Calculated properties

Y2Bi4S9 in No. 12 / r2SCAN+rVV10 / magnetic moment: 0.0 μB per atom
LiAlSi2As4 in I-4 / r²SCAN / magnetic moment: 0.0 μB per atom
Mg2ZnO3 in No. 12 / r2SCAN+rVV10 / magnetic moment: 0.0 μB per atom
Sr16Co7PdMo8O48 in P-1 / r2SCAN+U (remark: the magnetic order is undecided) / magnetic moment: 0.1 μB per atom
Nb in No. 62 / r²SCAN / magnetic moment: 0.0 μB per atom
HfCo2Si2 in No. 139 / r²SCAN / magnetic moment: 0.0 μB per atom
BaTiP2 in No. 129 / r²SCAN / magnetic moment: 0.0 μB per atom
LuSiBO5 in P21/c / r²SCAN / magnetic moment: 0.0 μB per atom
PdTiCl6 in No. 5 / r²SCAN / magnetic moment: 0.0 μB per atom
BaSr2Fe2O6 in No. 139 / r2SCAN+U / magnetic moment: 0.0 μB per atom
Ba12Zr9Mo2O36 in No. 65 / r²SCAN / magnetic moment: 0.0 μB per atom
In23MoAs8Te24 in Cm / r2SCAN+rVV10 (remark: the magnetic order is undecided) / magnetic moment: 0.0 μB per atom
BaY4Au4 in No. 71 / r²SCAN / magnetic moment: 0.0 μB per atom
Ca7Mg16BeF48 in No. 6 / r2SCAN0 / magnetic moment: 0.0 μB per atom
Mo6NiZn3N2 in No. 4 / r²SCAN / magnetic moment: 0.0 μB per atom
Rb2Si4O9 in No. 176 / r²SCAN / magnetic moment: 0.0 μB per atom
B3As2P in No. 9 / r²SCAN / magnetic moment: 0.0 μB per atom
ZnAl31As31Po in No. 8 / r2SCANh / magnetic moment: 0.0 μB per atom
KLi5Nb6O12 in No. 194 / r²SCAN / magnetic moment: 0.0 μB per atom
Nb2InC MAX phase / r2SCAN+rVV10 / magnetic moment: 0.0 μB per atom
Cs4Ag2TaSbTe8 in No. 5 / r2SCAN+rVV10 / magnetic moment: 0.0 μB per atom
ScZrTe4 in No. 10 / r²SCAN / magnetic moment: 0.0 μB per atom
Ru5Al7Si in No. 107 / r²SCAN / magnetic moment: 0.0 μB per atom
Ta5Te4 in No. 87 / GGA-PBEsol / magnetic moment: 0.0 μB per atom
Hf2N2Po in No. 15 / r²SCAN / magnetic moment: 0.0 μB per atom
Hf5Mo3O19 in P-1 / r²SCAN / magnetic moment: 0.0 μB per atom
AgSnF6 in No. 2 / r2SCAN+rVV10 / magnetic moment: 0.0 μB per atom
Ti4NiCd2 in No. 139 / r²SCAN (remark: the magnetic order is undecided) / magnetic moment: 0.0 μB per atom
CsBaCaH3S in P4/nmm / HSEsol / magnetic moment: 0.0 μB per atom
Zr3WReOsSi3 in No. 6 / r²SCAN / magnetic moment: 0.0 μB per atom
Ca16Y31AlO64 in No. 166 / r²SCAN / magnetic moment: 0.0 μB per atom
Dy2NH2 in No. 164 / r2SCAN+rVV10 (remark: 4f moments left out) / magnetic moment: 0.0 μB per atom